Task: estimate the PBEsol result for Ba₂SrInN (P4/mmm).
Answer: softest optical mode frequency at q = 0 (negative if unstable) -118.7 cm⁻¹

Q: What does PET-MAD-S 1.6 (machine-learned potential) give for Ga₂AlN₂As (P3m1) (at a pressure of 4 GPa)?
A: The softest optical mode frequency at q = 0 (negative if unstable) is 45.65 cm⁻¹.

Q: What does r2SCAN give for SrCuAs (P6₃/mmc) (remark: doubtful: the gap is so narrow that the bands may be crossed or inverted)?
A: The calculated minimum direct band gap is 0.598 eV.

Task: estimate the PBEsol result for MgIr₄Zn₂Ga (P4/mmm).
Answer: near-Fermi-level density of states (DOS, window half-width ≈ 0.2 eV) 0.591 states/eV per atom, isotropic shear modulus μ (Hill approximation) 97.74 GPa, isotropic Young's modulus in the Voigt–Reuss–Hill (VRH) scheme 254.7 GPa, C11 369.2 GPa, C12 111.5 GPa and C13 171.6 GPa

Q: What does r²SCAN+D3(BJ)-ATM give for NaLuRuH₆ (F4̄3m)?
A: The static dielectric constant κ is 12.

Q: What does HSE06 give for AuGaSSe (I212121)?
A: The CBM effective mass is 0.09 mₑ.

Q: What does vdW-DF2 give for Al₂Si (P4/nmm)?
A: The ΔH_f is 0.2 eV per atom.

Q: What does mBEEF give for KMgRhH₆ (F4̄3m)?
A: The ΔH_f is -0.2 eV per atom.

Q: What does PBEsol give for NaIO3 (R3m) (remark: without LO-TO splitting)?
A: The highest-frequency Γ mode without LO–TO splitting is 705 cm⁻¹.

Q: What does r2SCAN give for Mn₂SnS₄ (Cmmm)?
A: The calculated bandgap is 0.6 eV.

Task: estimate the LDA+SOC result for Ca₃FeCu₂O₆ (C2/m).
Answer: magnetic moment 0.3 Bohr magnetons per atom

Q: What does r2SCAN give for BeAg₂I₄ (I4̄2m)?
A: The V/N is 35 Å^3/atom.

Task: estimate the HISS result for Mg₂ScSn (P4/mmm) (at a pressure of 2 GPa).
Answer: V/N 21 Å^3/atom

Q: What does HISS give for Hg₃ZnSTe₃ (R3m)?
A: The CBM effective mass is 0.06 mₑ.

Task: estimate the PBEsol+DMFT result for nickel monotelluride (R3̄m) (under uniaxial strain of -1% in the [11̄00] direction).
Answer: calculated bandgap 0.0 eV

Task: estimate the PBEsol result for stannite-type Cu₂ZnGeTe₄ (under uniaxial strain of -3% in the [110] direction) (remark: without LO-TO splitting).
Answer: highest-frequency Γ mode without LO–TO splitting 225 cm⁻¹

Task: estimate the PBEsol result for TiRh₂ (Cmmm) ((001) biaxial strain, ε_∥ = +1%, ε_⊥ = 0).
Answer: near-Fermi-level density of states (DOS, window half-width ≈ 0.2 eV) 0.706 states/eV per atom, energy relative to the unstrained structure 4.580 meV/atom and avg. in-plane stress (+ = tension) 5.030 GPa

Task: estimate the r²SCAN+rVV10 result for W₂SiP (P4mm).
Answer: V/N 14 Å^3/atom

Task: estimate the r2SCAN result for Ag₂POF₅ (Imm2) (keeping the Ag₂AsOF₅ lattice).
Answer: calculated minimum direct band gap 2.383 eV

Q: What does LDA (VWN) give for Nb₁₁Os (Immm)?
A: The near-Fermi-level density of states (DOS, window half-width ≈ 0.4 eV) is 1.120 states/eV per atom.

Task: estimate the PBEsol result for Y₂PtCu (Amm2).
Answer: V/N 21 Å^3/atom

Q: What does r2SCAN give for ReCrB₂ (Amm2)?
A: The calculated bandgap is 0.0 eV.

Task: estimate the r2SCAN result for wurtzite ZnS (P63mc) (+0.75% uniaxial strain along [1-100]).
Answer: average κ_L at 300 K 33.50 W m-1 K-1, κ_L (⊥ c, 300 K) 33.58 W m-1 K-1, κ_L along the c axis at 300 K 33.35 W m-1 K-1 and direction-averaged lattice contribution to the thermal conductivity at 300 K with every element isotopically pure 36.95 W m-1 K-1
In the lab, ZnS (cubic, F-43m) shows a thermal conductivity of 27 W/(m K) (single crystal, undoped). In the lab, unstrained ZnS (phase not stated) shows a thermal conductivity of 27 W/(m K) (polycrystal, CVD, multispectral grade). In the lab, unstrained ZnS (wurtzite, P63mc) shows a thermal conductivity of 27 W/(m K) (in the basal plane).

Q: What does LDA give for HgZnSe₂ (Pna2₁)?
A: The ΔH_f is -0.4 eV per atom.

Q: What does r2SCAN give for CsKS (R-3m)?
A: The V/N is 40 Å^3/atom.

Q: What does r2SCAN give for SrPbSn₂O₆ (R3)?
A: The one-third of the trace of the high-frequency dielectric tensor is 4.269, the n_∞ (orientational average) is 2.066 and the refractive index difference n_e − n_o is -0.027.

Q: What does LDA give for ScNiAl₂ (Cmcm)?
A: The near-Fermi-level density of states (DOS, window half-width ≈ 0.2 eV) is 0.437 states/eV per atom.

Q: What does r²SCAN+D3(BJ) give for Sn₂Pt₂S₄Te₃Se (Cm)?
A: The Γ-point frequency of the computational cell's topmost phonon branch is 314.8 cm⁻¹ and the mixing energy relative to SnPtS₂Te₂ and SnPtS₂Se₂ in the P2/m structure is 2.786 meV/atom.

Q: What does HSE06 give for Ga₄AlP₄As (I4̄m2)?
A: The calculated bandgap is 2.1 eV.

Q: What does HSE06 give for Ag₂GeSeTe₂ (Cmc2₁)?
A: The calculated minimum direct band gap is 0.694 eV.

Task: estimate the PBEsol result for SnSi4O9 (C2).
Answer: softest optical mode frequency at q = 0 (negative if unstable) 72.56 cm⁻¹, one-third of the trace of the high-frequency dielectric tensor 3.576 and n_∞ (orientational average) 1.891

Q: What does HISS give for Cd₂AsI (I4̄2d) (keeping the Cd₂AsBr lattice)?
A: The calculated bandgap is 2.0 eV.